| crystal | space group | case | functional | remark | result | lab value |
|---|---|---|---|---|---|---|
| beta-mercury sulfide | F-43m, cubic | ε_biax = -0.75% in the (001) plane | r²SCAN | - | density 7.405 g/cm³; mean distance to the nearest neighbour 2.569 Å; shortest distance from Hg to its first shell of neighbours 2.569 Å; longest distance from Hg to its first shell of neighbours 2.569 Å; strain normal to the (001) plane 1.169 % | unstrained HgS (β (black), F-43m): density 7.73 g/cm³ (powder) |
| Fe2Ca3O5I2 | I4/mmm, tetragonal | - | GGA-PBEsol | - | spin polarisation near the Fermi level -38.97 %; largest spin moment on one atom 2.786 μB | - |
| Tl2SnCl6 | Fm-3m | -0.75% biaxial strain in the (001) plane | PET-OMat-S (machine-learned potential) | - | energy relative to the unstrained cell 0.176 meV/atom; mean in-plane stress, positive in tension -0.130 GPa | - |
| Ga4As3Bi | P-43m, cubic | shear strain of +4.5% between the [001] and [110] directions | GGA-PBEsol | doubtful: the k-mesh, or the interpolation on it, may be too coarse | energy relative to the unstrained cell 6.262 meV/atom; shear stress 1.874 GPa | - |
| Al2NbZr3N2 | P3m1, trigonal | - | PET-MAD-S 1.6 (machine-learned potential) | without LO-TO splitting | top optical phonon 520 cm-1 | - |
| Sn2Te | Cmcm, orthorhombic | - | HSE12s | - | density of states within about 0.2 eV of the Fermi level 0.062 states/eV per atom | - |
| Sc5Sb4Te | Immm, orthorhombic | - | r²SCAN | - | density 5.454 g/cm³; mean distance to the nearest neighbour 2.921 Å; lattice constant a 4.168 Å; lattice constant b 5.886 Å; lattice constant c 20.84 Å; mean distance from the Te site to its 6 nearest neighbours 2.992 Å | - |
| Li2CdSi | Fm-3m | - | rVV10 | - | bulk modulus 41 GPa | - |